We ran GGA-PBEsol on the (100) monoclinic GaZnFe₄ surface [C2/m] (14.0 Å film) and found that its surface formation energy is 2.72 J m-2.
We ran r²SCAN on the (112̄0) rhombohedral Ga₄CdSb₄S surface [R3m] (6.4 Å film) and found that its surface formation energy is 0.54 J m-2.
When the (112̄0) trigonal BiHgAs surface [P3m1] (4.1 Å film) is calculated with DFT-LDA (remark: doubtful: it includes the strain energy of another functional's geometry), the surface formation energy is 0.34 J m-2.
We ran PET-OMat-S (machine-learned potential) on the (11-20) surface of TiMoC [R3m] (7.5 Å film) and found that its surface formation energy is 3.02 J m-2.
When the (10-10) surface of SrGa5 [P6/mmm] (11.8 Å film) is calculated with HSE (remark: doubtful: it includes the strain energy of another functional's geometry), the surface formation energy is 0.78 J m-2.
We ran EAM (force field) on the (112̄0) rhombohedral Au₂Pd surface [R3̄m] (8.5 Å film) and found that its surface formation energy is 1.31 J m-2.
We ran SevenNet-0 (machine-learned potential) on the (100) orthorhombic MoHfGe surface [Pnma] (13.9 Å film) and found that its surface formation energy is 2.31 J m-2.
We ran EAM (force field) on the (010) monoclinic AuPd₅ surface [C2/m] (8.3 Å film) and found that its surface formation energy is 1.66 J m-2.
When the (010) triclinic RuMo₂Te₄ surface [P1̄] (13.9 Å film) is calculated with GGA-PBEsol, the surface formation energy is 0.32 J m-2.
We ran PET-OMat-S+D3(BJ) (machine-learned potential) on the (010) monoclinic LiSeAsS surface [Cm] (13.2 Å film) and found that its surface formation energy is 0.43 J m-2.
We ran HSE on the (110) surface of La2AuGe [Fm-3m] (5.3 Å film) (remark: doubtful: it includes the strain energy of another functional's geometry) and found that its surface formation energy is 0.77 J m-2.
When the (100) orthorhombic Zn₂HgS₃ surface [Imm2] (7.8 Å film) is calculated with GGA-PBEsol, the surface formation energy is 0.39 J m-2.
When the (110) cubic GaZnSc₂ surface [Fm3̄m] (7.0 Å film) is calculated with GGA-PBEsol, the surface formation energy is 1.45 J m-2.
We ran optB88-vdW on the (110) tetragonal Zn₂HfSc surface [P4/mmm] (4.6 Å film) (remark: doubtful: it includes the strain energy of another functional's geometry) and found that its surface formation energy is 1.83 J m-2.
We ran PET-OMat-S (machine-learned potential) on the (100) tetragonal Co₂SrGeP surface [I4mm] (5.7 Å film) and found that its surface formation energy is 1.23 J m-2.
We ran MACE-MPA-0 (machine-learned potential) on the (110) surface of Co3Al [Fm-3m] (7.9 Å film) and found that its surface formation energy is 2.03 J m-2.
When the (100) tetragonal Rh₂ScSi₂ surface [I4/mmm] (5.9 Å film) is calculated with PET-OMAD-S (machine-learned potential), the surface formation energy is 2.14 J m-2.
When the (100) surface of Zr3CP [Cmcm] (3.4 Å film) is calculated with BLYP (remark: doubtful: it includes the strain energy of another functional's geometry), the surface formation energy is 1.63 J m-2.
We ran GGA-PBEsol on the (101̄1) 4H-silver surface (9.0 Å film) and found that its surface formation energy is 1.10 J m-2. When Ag (Fm-3m) is measured, the mean surface energy is 1.14 J/m² (crystal-vapour).
We ran GGA-PBEsol on the (10-10) surface of Cd2ZnSe3 [P31m] (6.3 Å film) and found that its surface formation energy is 0.33 J m-2.
When the (001) surface of Co4InS8 [F-43m] (4.8 Å film) is calculated with r²SCAN (remark: doubtful: it includes the strain energy of another functional's geometry), the surface formation energy is 0.39 J m-2.
We ran r²SCAN on the (110) orthorhombic tungsten phosphide surface (5.6 Å film) and found that its surface formation energy is 2.34 J m-2.
We ran HISS on the (100) tetragonal MnSc₂Ge₂ surface [P4/mbm] (6.5 Å film) (remark: not the ground state; doubtful: it includes the strain energy of another functional's geometry) and found that its surface formation energy is 1.56 J m-2.
When the (010) monoclinic CuAl₂ surface [P2₁/m] (9.7 Å film) is calculated with GGA-PBEsol, the surface formation energy is 1.14 J m-2.